Calculated properties

When a neutral iron-site vacancy (V_Fe) (next to 8 Ni and 4 Pt) in Fe4Pt3Ni9 in Cmmm, #65 (32-atom cell) is calculated with r2SCAN+rVV10, the average DOS within approximately ±0.4 eV of the Fermi level is 0.549 states/eV per atom, the spin polarization near EF is -51.94 %, the total magnetic moment per cell is 38.48 μ_B and the largest atomic spin magnetic moment is 3.365 μ_B.

We ran DFT-r2SCAN on a (110) film of HfTiNbSn (about 12 Å thick) and found that its average DOS within approximately ±0.2 eV of the Fermi level is 0.908 states/eV per atom.